Calculated properties

| Crystal | Case | Theory | Remark | Bilayer energy minus that of the AbC AbC stacking sequence [meV per unit cell] | Perpendicular distance between facing atomic planes of neighbouring layers [Å] | Potential step ΔV (upper minus lower vacuum) [mV] |
|---|---|---|---|---|---|---|
| ZrSSe monolayer (Se-Zr-S from the bottom) on PtSe$_{2}$, the upper layer displaced by 5/12 of the long diagonal of the cell relative to AbC CaB stacking | upper-case anion and lower-case cation sites, lettered from below, strained to a common lattice, AbC AbC located at 1/3 | r²SCAN+rVV10 | not checked against measurements | 14.92 | 3.104 | 19.4 |